First-principles data

Within DFT-r2SCAN, Cu5Ni2O7 (C2/m) is found to have an average volume per atom of 9.8 Å³/atom.
Co3Mn5O12 (R3) was studied in r2SCAN+U, where its site magnetic moment (max.) equals 4.01 μB, its J_s equals 0.47 T and its energy of the lowest non-ferromagnetic order relative to the ferromagnetic state equals -37 meV per magnetic atom.
GeMnNi2 (Pmma) was studied in DFT-r2SCAN, where its average volume per atom equals 12.0 Å³/atom.
Cs2Zn3TeS3 (P21/c) was studied in HSEsol, where its computed minimum direct band gap equals 3.53 eV, its computed band gap including spin-orbit coupling equals 3.40 eV, its mass per unit volume equals 4.61 g/cm^3 and its decomposition energy ΔE_d (compound minus competing phases) equals 30 meV atom⁻¹.